Calculated properties

Mo2Os2N (R-3m), partner: sapphire(0001), face: (0 0 1) / r2SCAN+rVV10 / adhesion energy per unit area on α-Al2O3(0001) calculated with r2SCAN+rVV10: 2.39 J m⁻² / W_adh/(2γ_film) on a sapphire(0001) substrate calculated with r²SCAN+rVV10: 0.39 / interfacial energy with sapphire(0001) (r2SCAN+rVV10): 2.76 J m⁻²